Ni5Ag [P4/mmm] was studied in optB88-vdW, where its total magnetic moment per atom equals 0.47 μB/atom.

Co2Pt2Al [C2/m] was studied in optB88-vdW, where its total magnetic moment per atom equals 0.61 μB/atom.

Sr2NiO3 [Immm] was studied in r²SCAN, where its total magnetic moment per atom equals 0.00 μB/atom.

Within r2SCAN+rVV10, NbMoSeTe3 [P3m1] (remark: doubtful: two programs disagree under rVV10) is found to have a total magnetic moment per atom of 0.14 μB/atom.

Within r2SCAN+rVV10, Co2MnNiB2 [Fmm2] (+0.75% shear deformation between [001] and [100]) is found to have a total magnetic moment per atom of 1.08 μB/atom.

Within DFT-LDA, VWS4 [Amm2] (fixed NbWS4 cell) is found to have a total magnetic moment per atom of 0.10 μB/atom.

Mn8SeTe7 [P3m1] was studied in rVV10 (remark: not the ground state), where its total magnetic moment per atom equals 2.46 μB/atom.

Within BLYP, Li2NiO2 [P-3m1] is found to have a total magnetic moment per atom of 0.40 μB/atom.